Computed values

Q: What does r2SCAN give for Sc3Te4 [I-43d]?
A: The calculated band gap Eg is 0.00 eV.

Task: estimate the the Bethe-Salpeter equation for an X-ray absorption spectrum (on r2SCAN's bands) result for La2SnO5 [C2/c] (remark: at one of O's 5 sites).
Answer: O K-edge XANES first-peak cross section (BSE) 2.04 Mb

Task: estimate the r2SCAN+rVV10 result for Sr3Ge2O7 [P21/c].
Answer: bulk modulus B 77 GPa

Q: What does r2SCAN give for perovskite LaErO3?
A: The shear modulus G is 72 GPa and the elastic modulus is 186 GPa.

Task: estimate the HSE06+D3 result for BiCdSe2Br [Pnma].
Answer: ΔHf -0.65 eV/atom

Q: What does DD-RSH-CAM with spin-orbit coupling give for cristobalite-type BAsO4 [I-4]?
A: The calculated band gap Eg is 9.50 eV.

Q: What does r2SCAN give for Ba3RhZn2 [Cmcm]?
A: The mean atomic volume is 33.9 Å³/atom.

Task: estimate the Boltzmann equation in r2SCAN+rVV10 result for InGeTe [R-3m].
Answer: mean fractional phonon linewidth ⟨Γ/ω⟩ at T = 300 K from r²SCAN 0.6 %

Q: What does HSE06 give for ordered AgTe0.5S1.5 [Cc]?
A: The calculated band gap Eg is 1.67 eV.

Task: estimate the r2SCAN result for Hg2Nb2O7 [Fd-3m] (remark: without LO-TO splitting).
Answer: top zone-centre optical mode 872 cm⁻¹

Task: estimate the Boltzmann equation in r2SCAN result for Ga2SiSe [I-42d].
Answer: ratio of coherence conductivity κc to total lattice thermal conductivity κL at 300 K (BTE with the r2SCAN functional) 1.18 %, ratio of κL in the most conductive direction to that in the least conductive at 300 K (Boltzmann transport, r²SCAN) 1.10, smallest principal value of the lattice thermal conductivity tensor at 300 K from the Boltzmann transport equation with r²SCAN 10.74 W/mK, mean relative phonon linewidth at 300 K (BTE, r2SCAN) 0.83 % and orientation-averaged phonon thermal conductivity at 300 K from r²SCAN Boltzmann transport calculations 11.47 W/mK

Task: estimate the Meep, on r2SCAN with the gap of HSE06 result for cubic CaZrF6 [Fm-3m].
Answer: efficiency of one zone of a flat lens at a wavelength of 365 nm 10.1 %

Task: estimate the r2SCAN result for ordered CuGaTe0.5S1.5 [C2].
Answer: mass per unit volume 4.95 g cm⁻³, energy relative to competing phases 42 meV atom⁻¹ and E_coh per atom 3.64 eV/atom

Task: estimate the r2SCAN+rVV10 result for the (021) surface plane of AuGaTeSe [Cc] (remark: may be polar).
Answer: surface energy per unit area 0.47 J/m2

Task: estimate the r2SCAN result for Ti8CN2 [C2/m].
Answer: electrical resistivity due to phonon scattering at 300 K in the direction of highest conductivity (r²SCAN plus any spin-orbit coupling correction) 72.78 μΩ cm

Task: estimate the r2SCAN result for Zn2Ge3O8 [P4332].
Answer: bulk modulus B 163 GPa

Q: What does r2SCANh give for Mg4TiN4 [P-1]?
A: The ΔHf is -1.19 eV/atom.

Q: What does HSE06, on the structure from r2SCAN+U, of the electrons alone, at long wavelengths give for kotoite-type Mn3(BO3)2?
A: The refractive index n (HSE06) is 1.816 and the Δn (HSE06) is 0.031.
In the lab, Mn3(BO3)2 (Pnnm) shows a refractive index of 1.792 (jimboite, at 589 nm, least principal value).

Task: estimate the r2SCAN result for CaIrGa [Pnma].
Answer: shear modulus G 35 GPa and elastic modulus 95 GPa

Q: What does r2SCAN+rVV10, with independent particles give for black phosphorus (P)?
A: The film k at 365 nm is 1.21 and the index of refraction of the film at 365 nm is 4.09.

Task: estimate the r2SCAN result for Ta2NbPt3 [Pmma].
Answer: ΔHf -0.70 eV/atom

Q: What does strained cells' stresses (r2SCAN) give for ordered Mg0.5Cd0.5Se0.5S0.5 [P3m1]?
A: The longitudinal elastic constant supplied to AMSET is 77 GPa.

Task: estimate the r2SCAN result for Hf5ZrN6 [C2/m].
Answer: net spin moment 0.00 μ_B/atom

Task: estimate the Boltzmann equation in r2SCAN+rVV10 result for HgGaSbTe [R3m] (remark: without scattering by electrons).
Answer: ratio of κL in the most conductive direction to that in the least conductive at 300 K (Boltzmann transport, r²SCAN) 1.86, smallest principal value of the lattice thermal conductivity tensor at 300 K from the Boltzmann transport equation with r²SCAN 1.15 W/mK and isotropically averaged lattice contribution to the thermal conductivity at 300 K (vdW-corrected r2SCAN) 1.81 W/mK